First-principles data

the gas-phase dissociative electron attachment e⁻ + HNCO → HNC + O⁻, parent molecule: isocyanic acid
functional: r2SCAN-D4//ωB97X-D3(BJ)
remark: not checked against measurements
thermochemical threshold Eth(0 K): 4.65 eV

fluorite-type PtIn2
functional: RPBE
remark: not checked against measurements
squared Drude plasma energy: 55.2 eV²

SiHI2/CoSi2(110) with mixed Co/Si termination
functional: optB88-vdW//rev-vdW-DF2
remark: the same calculation in rev-vdW-DF2 missed its lab check; some starts fell apart, so it may be short-lived
formation energy relative to HI(g), SiH4(g) and H2(g): -2.94 eV

P-substituted 4H-SiC (P63mc, 2.78% of C atoms replaced, dopant density 1.3×10²¹ cm⁻³), ordered array of neutral impurities on hexagonal (h) sites, 4 nearest-neighbor Si, pure host's r2SCAN lattice, local symmetry 3m, spin-orbit coupling neglected
functional: HSE06 on r2SCAN geometries
remark: this method missed its lab check; another form is close in energy, and other methods may prefer it
calculated bandgap shift upon doping, measured between the host-like band edges: -0.178 eV

D022 Al3Nb(112) with a flat, clean surface, primitive surface unit cell
functional: DFT (r2SCAN)
first interlayer spacing relaxation (negative if contracted): 0.7 %

zinc-blende InAs (F-43m), interstitial Ag, with the pure elements as reservoirs
functional: hybrid DFT (HSE06)
remark: a lower state may be missing; not checked against measurements
formation energy with the Fermi level at midgap: 0.76 eV
most stable charge state with the Fermi level at midgap: 1 e
formation energy in the +1 charge state with the Fermi level at the valence band maximum: 0.55 eV

rutile titanium(IV) oxide (#136), vacant Ti site, charge -3, spin 1/2, about C1 symmetry, nucleus: Ti with 6 O at 1.87 to 2.03 Å, 1.99 Å from the atom with the most spin
functional: PBEsol on HSE06 geometries
remark: this charge is never the stable one
isotropic part of the ⁴⁷Ti hyperfine tensor: 2.48 MHz
⁴⁷Ti anisotropic hyperfine coupling b (A∥ = a + 2b): -0.13 MHz
⁴⁷Ti quadrupolar coupling constant: 20.3 MHz
site spin magnetisation (Voronoi-cell integration): -0.030 electrons

zinc-blende-type AlN alloyed with Lu at a cation fraction of 25%, fully relaxed, single Al36Lu12N48 SQS
functional: r2SCAN+rVV10
remark: not checked against measurements
energy relative to the wurtzite phase: 105.6 meV per formula unit

amorphous In-Ga oxide (In:Ga = 2:1), O atom (bonded to 3 In and 1 Ga; 2.71 Å from the defect) at interstitial H (charge -1; as H on metal; nearest metals In at 1.9 Å, In at 2.0 Å, In at 2.4 Å, Ga at 2.7 Å and Ga at 3.2 Å)
functional: LAK on r2SCAN geometries
remark: such values missed their lab check; a learned potential made the glass; usually not the lowest form at this charge
¹⁷O quadrupole coupling C_Q (eQV_zz/h): -3.18 MHz

wurtzite GaN with Sc on 25% of the cation sites, (0001) film at +3% biaxial strain, one quasi-random Ga36Sc12N48 cell
functional: DFT (LDA)
remark: the same calculation in r2SCAN+rVV10 missed its lab check
ε∞,⊥: 6.25
ε∞ (E ∥ c): 6.37

cyclo[CH(SiH)CHCHCHCH]* dissociation to cyclo[CH(Si)CHCHCHCH]* + H* over the Sc/Si-terminated (010) surface of ScSi (indexed with c < a < b)
functional: harmonic transition-state theory on optB88-vdW//rev-vdW-DF2
remark: the same calculation in rev-vdW-DF2 missed its lab check on barriers; the program warned about an electronic state
log10 of the forward rate constant in s⁻¹ at 200 °C: 9.0
log10 of the forward rate constant in s⁻¹ at 300 °C: 9.8
log10 of the forward rate constant in s⁻¹ at 400 °C: 10.4

reaction CH2CCH2* + O* → CH2CCH* + OH* on the Ir(211) surface
functional: optB88-vdW//rev-vdW-DF2
remark: not checked against measurements
reaction energy at infinite separation of the adsorbed species: -0.06 eV

C (Fd-3m), B on C's site next to interstitial H, charge 0, atom: C with 1 B at 1.53 Å and 3 C at 1.53 Å, 1.5 Å from the defect
functional: PBEsol ΔSCF on r2SCAN geometries
remark: such values missed their lab check
binding-energy shift of the C 1s photoemission peak from its position in the defect-free material: -0.95 eV

gas-phase dissociative electron attachment e⁻ + SiMe(NEt2) → SiMe + NEt2⁻
functional: CCSD(T)//ωB97X-D3(BJ)
remark: not checked against measurements
thermochemical threshold Eth(0 K): 3.31 eV

gas-phase reaction Zr(OMe)3(SH) → Zr(OMe)3 + SH
functional: CCSD(T)//PBE0-D3(BJ)
remark: not checked against measurements
reaction enthalpy for bond cleavage at 298 K: 376.9 kJ mol⁻¹

magnesium monoxide (MgO) (#225), under uniaxial tension along [111], all other stress components relaxed
functional: DFT (r2SCAN)
remark: past the first instability in r2SCAN
true tensile stress at 47.5% strain: 78.2 GPa
true tensile stress at 50% strain: 77.5 GPa

bare In0.5Ga0.5As(110), etch step *InCl2 + Cl2(g) → *InCl2-Cl + Cl (on 1 As and 1 In) (Cl2 splitting its Cl-Cl bond; once the site has reacted with 2 Cl2), 1.46 nm² cell
functional: r2SCAN+rVV10
remark: not checked against measurements; a barrierless path may exist; a lower path may exist; a surface atom is also pulled from its site; the alloy is an ordered stand-in; the reacting atom has left the lattice; the saddle may be that of another motion
reverse activation barrier, Ea,rev: 1.50 eV

4H-SiC(11-20), otherwise H-terminated, reaction CH3* + H* → CH4(g) (recombinative desorption) at two bonded surface atoms (Si-CH3 and C-H), 1.07 nm² slab cell
functional: transition-state theory on r2SCAN+rVV10
remark: this method missed its lab check on barriers
log k (base 10, s⁻¹), 1100 °C: 1.3
log k (base 10, s⁻¹), 1350 °C: 3.3
log k (base 10, s⁻¹), 1600 °C: 4.7

the aqueous cleavage of the Si-O bond of Si(OSiH3)2(OH)-OH (a cluster model of SiO2) by HF with H3O⁺, 3 further explicit waters, etchant at 1 mol/L, its parts already together, associative path
functional: ωB97M-V/SMD//B3LYP-D4
remark: this method missed its lab check; in ωB97M-V/SMD it lies below a neighboring minimum, so is no barrier from that side
relative Gibbs energy of TS2 (hydrogen transfer, 25 °C, separated reactants as zero): 42.4 kJ mol⁻¹
Gibbs free energy of TS3 (H transfer) relative to the separated reactants at 25 °C: 36.5 kJ mol⁻¹
relative Gibbs energy of TS4 (hydrogen transfer, 25 °C, separated reactants taken as zero): 35.2 kJ mol⁻¹

wurtzite-structure GaN with 16.7% of its cation sites occupied by Lu, (0001) film, -1% epitaxial strain, one Ga40Lu8N48 SQS supercell
functional: r2SCAN+rVV10
remark: not checked against measurements
ε11^S (static, ⊥ c): 9.85
κ33 (static, fixed strain): 11.36

the gas-phase dissociative electron attachment e⁻ + SnFCl2 → SnFCl + Cl⁻
functional: r2SCAN-D4//ωB97X-D3(BJ)
remark: not checked against measurements
thermochemical threshold Eth(0 K): -1.66 eV

Pt(CH3C(O)CHC(CH2)O) adsorbed on Si-terminated PtSi(011) (axes b < a < c)
functional: optB88-vdW//rev-vdW-DF2
remark: the same calculation in rev-vdW-DF2 missed its lab check
formation energy w.r.t. Pt(s) + CH4(g) + H2O(g) + H2(g): 3.88 eV

the reaction Ta(N(CH3)2)2* → Ta(N(CH3)2)* + N(CH3)2* on Al-terminated Al3Ta(110)
functional: RPBE//rev-vdW-DF2
barrier height from the adsorbed reactant to the transition state: 0.81 eV

the reaction SiHI* → SiI* + H* on Ni/Si-terminated NiSi(111)
functional: rev-vdW-DF2
remark: not checked against measurements
reaction energy at infinite separation of the adsorbed species: -0.84 eV